First-principles data

Zn$_{3}$MgSe$_{4}$ (P$\bar{4}$3m, #215), point defect Be$_{Zn}$, alloy with ordered site occupancies by DFT-HSE06 => distance from the Be atom to its nearest neighbour, Se (charge 0) 2.28 Å, displacement of the Be atom from the lattice site (charge 0) 0.01 Å